With r²SCAN+rVV10, we obtain for the etch step (*Ge)(*Si)GeCl2 + HCl(g) → (*Ge)GeCl3 + *SiH (HCl breaking the Ge-Si back bond; once the site has reacted with 1 HCl) on Si0.5Ge0.5(100)(2×1) with two Cl per dimer (one on each atom) (Ge with initial-state bonds to Cl at 2.17 and 2.18 Å, to Si at 2.41 Å and to Ge at 2.45 Å, 2.41 Å bond cleaving, in a 1.22 nm² cell) (remark: includes the strain of a crowded layer; one random arrangement of the alloy) an equilibrium length of the product's new Ge-Cl bond of 2.15 Å and an equilibrium length of the product's new Si-H bond of 1.48 Å.
With ωB97M-V/SMD//B3LYP-D4, we obtain for the transition state in the aqueous oxidation of the Si-Ge bond of SiH2(GeH3)-GeH3 (a cluster model of SiGe) by H2O2 (1 further explicit water, etchant at 1 mol/L, one-step oxidation; at this point: Si-O forms, Ge-O forms, Si-Ge breaks and O-O breaks) a Si(central)–Ge(leaving) Wiberg index of 0.96, an IAO charge on the central Si atom of 0.39 e, an IAO atomic charge on the departing Ge atom of 0.21 e and a forming-bond Si–O Wiberg index of 0.18.
With r²SCAN + harmonic transition-state theory, we obtain for migration of the C interstitial in diniobium nitride (space group P-31m, trigonal) (C replacing N at rest, the N atom expelled, fastest in-plane direction of (001), 1 bar CH4 + 1 bar H2, ideal dilute solution, no compound phase) (remark: not checked against measurements; the lowest interstitial has a host atom off its site, which may take a high barrier to reach; in the undisturbed crystal it would dissolve less, bind to vacancies more strongly and perhaps move faster; reaching this path from the most stable site may cost more; beyond the dilute limit, so only a formal value) a base-10 logarithm of the permeability in atoms per meter per second at 100 °C of -19.0, a base-10 logarithm of the permeability in atoms per meter per second at 400 °C of 1.7 and a base-10 logarithm of the permeability in atoms per meter per second at 800 °C of 11.6.
Calculations on defect complex of C_O and H near the interface of amorphous SiO2 on amorphous InGaZnO4 (in the amorphous InGaZnO4, 2.5 Å away from interface 2) with r²SCAN (remark: one site in one model; includes a wider rearrangement of the stack; an unsure charge correction; the passivant doesn't stay bonded at the defect; not checked against measurements) yield a binding energy of H relative to interstitial H at 6.0 Å into the amorphous InGaZnO4, positive for bound, E_F at the a-InGaZnO4 VBM of 0.54 eV and an E_b(H) referenced to H interstitial 6.0 Å inside a-InGaZnO4, bound > 0, E_F = midgap of a-InGaZnO4 of 0.54 eV.
With HSE06-D3(BJ)//r²SCAN+rVV10, we obtain for the etch step (*O)2SiF2 + H(g) → (*O)SiHF2 + *O• (H• breaking the Si-O back bond, from the Si side) on α-quartz SiO2(0001) with 9.7 F per nm² (1.44 nm² cell) (remark: this method missed its lab check on barriers; a lower path may exist; semilocal DFT tends to lower or remove radicals' barriers) an activation barrier relative to the adsorbed reactants of 2.48 eV, an E(TS) − E(separated reactants) of 2.46 eV, a backward barrier of 0.52 eV and an overall activation energy (maximum energy increase from any state to any subsequent state) of 2.48 eV.
Calculations on antipolar orthorhombic (Pbca) Hf0.5Zr0.5O2 with Tb on 18.8% of the cation sites and compensating vacancies on 4.69% of the O sites (stress-free, one quasi-random Hf13Zr13Tb6O61 cell) with HSE06 on r²SCAN+rVV10 geometries (remark: not checked against measurements; the antipolar phase is strongly distorted; a more distorted form of the stress-free antipolar phase is lower; 4f levels left out) yield a theoretical band-gap energy (counting any defect levels) of 5.39 eV.
Calculations on oxidation of SiH2(SiH3)-H at its Si-H bond by H2O2 with added HCl in aqueous solution (cluster model of Si) (3 additional explicit water molecules, 1 M preassociated etchant, single-step oxidation) with ωB97M-V/SMD//B3LYP-D4 (remark: this method missed its lab check; probably too high, as this functional overestimates saddles with a long O-O bond) yield a free-energy barrier relative to infinitely separated reactants, Si-O forms, H-O forms, Si-H breaks, O-O breaks, H transfer, 25 °C of 145.0 kJ/mol.
With HSE06 on r²SCAN+rVV10 geometries, we obtain for layered hexagonal (held flat) AlN with Zn on 16.7% of the cation sites and Zr on 16.7% of the cation sites (clamped to the wurtzite phase's (0001) plane at -2% biaxial strain, one quasi-random Al32Zn8Zr8N48 cell) (remark: not checked against measurements) an energy difference from the wurtzite film, E − E_film(wurtzite) of 441.2 meV per formula unit.
Calculations on interstitially incorporated H close to where the SiO2 film meets the 4H-SiC(1-100) substrate (1.8 Å from interface 2 in a-SiO2, bonded to 1 O for q = +1 and to 1 O for q = -1) with r²SCAN (remark: one site in one model; involves a charge that breaks a bond of the interface's own; the H stays a proton, with its electrons on the stack's own atoms; the same calculation in HSE06 missed its lab check) yield an effective correlation energy U for defect charge q = 0 of 0.80 eV.
With RPBE//rev-vdW-DF2, we obtain for the reaction SiBr2I* → SiBr2* + I* on Mo/Si-terminated tetragonal MoSi2(110) (remark: not checked against measurements) a reaction energy with each species adsorbed separately of -0.20 eV.
Calculations on a Si atom (bonded to 1 H at 1.50 Å and 4 O at 1.65 to 1.78 Å; bonded to the added H; 5.1 Å into the amorphous SiO2 from the other interface) at interstitial H (charge -1; 6.0 Å into the amorphous SiO2 from the interface) in a stack of SiO2 on (111) silicon with PBEsol ΔSCF on HSE06 geometries (remark: atoms' shifts narrowly missed their lab check; one small model of the interface; the frozen core made Si's shifts 12% too large in test molecules) yield a ΔE_B(Si 2p) relative to the same atom in the defect-free system of -1.90 eV, a Si 2p initial-state shift referenced to the same atom without the defect of -1.61 eV and a final-state contribution to the Si 2p core-level shift relative to the same atom without the defect of -0.29 eV.
With DD-PBE0, we obtain for H at an interstitial site in amorphous In-Ga oxide (In:Ga = 1:1 at. ratio) (realization no. 1 of the 180-atom cell, electron chemical potential at the CBM, atomic reference ½H2) (remark: a learned potential made the glass; not checked against measurements) an E_f at the most stable site (q = +1) of -0.85 eV.
With r²SCAN, we obtain for interstitial Pd (Pd_{i}) in luzonite Ga3AlAs4 (chemically ordered alloy) (remark: the spin is unsure; a lower state may be missing) an unpaired-spin count for q = +1 of 1, an unpaired-spin count for q = 0 of 0.0 and a μ_Pd in the PAW sphere at defect charge state q = +1 of 0.36 μB.
Calculations on TiAl3 (space group I4/mmm) (D022 structure, in tension along [110], other stresses relaxed) with PBEsol yield a true tensile stress at 15% strain of 19.9 GPa, a true tensile stress at 17.5% strain of 20.3 GPa and a true tensile stress at 20% strain of 19.8 GPa.
Calculations on wurtzite AlN alloyed with Be and Ge at 8.33% and 8.33% of the cation sites, respectively (no applied stress, one quasirandom Al40Be4Ge4N48 supercell, single-domain homogeneous reversal by way of the h-BN-type structure) with HSE06 on r²SCAN+rVV10 geometries yield a theoretical band-gap energy (at the transition state) of 3.74 eV.
With r²SCAN+rVV10 with HSE06 band edges, we obtain for Se-site N (N_{Se}) in clausthalite (lead(II) selenide) (using elemental reference phases for the atomic chemical potentials) (remark: not checked against measurements) a formation energy ΔE_f with the Fermi level at the center of the bandgap of 3.44 eV and a stable charge state q at midgap E_F of -1 e.